Calculated properties

We ran PBE+D3(BJ) on Sb₂Te₃ [R-3m, No. 166] (+2% biaxial strain in the (0001) plane) and found that its out-of-plane strain ε_⊥ for the (0001) orientation is -2.131 %.
When InAlO₃ [P6₃/mmc, No. 194] (-0.75% biaxial strain in the (0001) plane) is calculated with HSE06@PBE, the theoretical energy band gap is 4.09 eV.